Simulation summary

r²SCAN gives the V(La)× defect in LaRhSn (space group P-62m) a change of the net moment by a vacancy of 0.00 μB.
r2SCAN+rVV10 predicts that the (1-11) face of Sb7(AsF6)F34 (space group P-1) has a surface energy of 0.14 J/m2.
r2SCAN+rVV10 gives Ba11In6O3 (space group I4/mcm) a volume of 32.9 Å³/atom.
HSE06 gives Al48Ge11O94(CO2) (space group C2/m) a theoretical band gap with spin-orbit coupling of 5.53 eV.
r²SCAN gives W2B3 (space group Cmcm) a volume of 9.4 Å³/atom.
r²SCAN gives Cu4ZrS4 (space group I-42m) a volume of 18.5 Å³/atom.
r²SCAN predicts that MnFe3Al4 (space group P4/mmm) (spin polarisation off) has a density of 5.91 g/cm³, a cohesive energy of 3.96 eV/atom and a states at Fermi level of 1.433 per eV per atom.
r²SCAN predicts that LaNi3In2 (space group P-62m) has a density of 8.36 g/cm³, an energy above competing phases of 39 meV/atom, a cohesive energy of 4.12 eV/atom and a states at Fermi level of 0.82 per eV per atom.
r2SCAN+rVV10 predicts that the (001) face of Y4Se7 (space group P-42m) has a work function of 5.11 eV.
r²SCAN gives the (114) surface of HfTi2Al5 (space group I4/mmm) a surface energy of 1.74 J/m2.
r²SCAN predicts that Ti8N5 (space group C2/m) has a shear modulus of 123 GPa and a Young's modulus of 308 GPa.
r²SCAN gives Zr4FeCo (space group I422) a density of 7.08 g/cm³, an energy above competing phases of 81 meV/atom, a cohesive energy of 5.43 eV/atom and a states at Fermi level of 0.75 per eV per atom.
an optimally tuned hybrid (PBE-based, with a spin-orbit correction) predicts that CsAsSe3 (space group P21) has a theoretical excess of the least direct gap over the band gap, by the optimally tuned hybrid of 0.01 eV.
RPBE gives the (201) face of CsTl3Bi2 (space group C2/m) (remark: relaxed again to a c axis 8% longer than its try's) an adsorption energy of H by RPBE of 0.35 eV.
r²SCAN predicts that Ge4TeSe3 (space group Pmn21) has an electronic permittivity by r2SCAN of 29.97.
G0W0@r2SCAN gives InAsO3 (space group Pnma) a theoretical band gap by G0W0 of 3.94 eV.
r2SCAN+D4 predicts that Ge2Te3 (space group P-31m) has a volume of 34.3 Å³/atom.
r²SCAN gives the (310) face of ordered W0.8Mo0.2 (space group I4/m) a work function of 4.81 eV.
r²SCAN predicts that the (107) face of Fe5Ni4 (space group I4/mmm) has a work function of 4.70 eV.
r²SCAN gives Ga2Hf5N3 (space group R-3m) a density of 12.22 g/cm³, an energy above competing phases of 49 meV/atom, a cohesive energy of 6.53 eV/atom and a states at Fermi level of 0.30 per eV per atom.
HSE06 gives GeC6As2H18Cl4 (space group P21/c) a theoretical least direct gap of 4.00 eV.
r²SCAN predicts that ordered Mg0.5Hg0.25Zn0.25S (space group I-42m) has a density of 4.08 g/cm³, an energy above competing phases of 28 meV/atom and a cohesive energy of 3.25 eV/atom.
DD-RSH-CAM, as a correction to r2SCAN gives the (110) surface of Ag2Al2Se3S (space group C2) (remark: from the mean of two faces 0.3 eV apart) an ionisation energy by DD-RSH-CAM of 6.79 eV and an electron affinity by DD-RSH-CAM of 3.67 eV.
r²SCAN predicts that the (101) face of LaPt2Al2 (space group P4/nmm) has a work function of 3.15 eV.